Computed values

DFT (r2SCAN) predicts that the (100) surface of In5As2Sb3 (C2/m, No. 12) (t_film = 11.9 Å) (remark: doubtful: the cells may differ in a second way, such as a distortion that only some of them made, so their differences needn't come from the stated change) has an electronic density of states near the Fermi level (within about 0.2 eV) of 0.316 states/eV per atom.